formula, case, theory, max. harmonic vib. freq. [1/cm]
aqueous [MoO(C2H6O7P2)(OH)(H2O)2] complex, "distorted octahedral, doublet, ligand bound by 2 phosphoryl O, protonated at alcohol O and phosphoryl O ×2; ligand, in any protonation state: 1-hydroxyethane-1,1-diphosphonate", B3LYP-D4/C-PCM with no outer waters, 3772
aqueous [Cu(C10H8N2)(H2O)2]⁺, "distorted tetrahedral, singlet, ligand bound by 2 ring N; ligand, in any protonation state: 2,2′-bipyridine", B3LYP-D4/C-PCM with no outer waters, 3835
[Pb(C2HO4)(H2O)2]+ in aqueous media, "distorted seesaw, singlet, ligand bound by 2 carboxyl O, protonated at carboxyl O; ligand, in any protonation state: oxalate", B3LYP-D4/C-PCM with no outer waters, 3819
[Ge(H2PO4)(H2O)3]+ in aqueous media, "seesaw, singlet, ligand bound by 1 phosphoryl O, protonated at phosphoryl O ×2; ligand, in any protonation state: phosphate", B3LYP-D4/C-PCM with no outer waters, 3826